Computed values

Formula  Space group  Theory  Volume [Å³ per atom]
CsOsO3F3  R3  r²SCAN+rVV10  17